First-principles data

When a C atom (in C2H2; bonded to H and C, and to O of the surface) of reacted C2H2 (turned into C2H3O (with OH from the slab, on Si)) on α-cristobalite SiO$_2$(101) surface with 4.9 single silanol groups per nm² (coverage = 0.61/nm2) is calculated with HSE06 ΔSCF on r²SCAN+rVV10 geometries (remark: its lab check passed, but had no case like this; other products may be lower), the core-level C 1s binding energy (from the vacuum level of the adsorbate-free surface, calibrated to one measured line) is 292.28 eV. When MoF$_4$* dissociation to MoF$_3$* and F* on Mo/Si-terminated t-MoSi$_2$(110) is calculated with rev-vdW-DF2, the Mo-F distance in the transition state (breaking bond) is 2.34 Å, the magnitude of the transition state's imaginary frequency (rigid slab) is 154 cm-1, the net Bader charge on the adsorbate in the transition state is -1.18 e and the zero-point correction to the forward barrier is -0.02 eV. When a Ta atom occupying a Ga lattice site (Ta$_{Ga}$) in zinc-blende GaAs (chemical potentials referenced to the elemental phases) is calculated with r²SCAN with HSE06 band edges (remark: not checked against measurements), the formation energy with Fermi level in mid gap is 2.29 eV and the most stable charge with Fermi level in mid gap is 0.00 e. When an O atom (bonded to 1 Ga and 2 Zn at 1.82 to 1.92 Å) in In-Ga-Zn oxide (amorphous, 1:3:6 metal atomic ratio) (pristine, quenched model 1) is calculated with HSE06 on r²SCAN geometries (remark: such values missed their lab check; a learned potential made the glass), the quadrupole coupling C_Q of ¹⁷O is 5.99 MHz.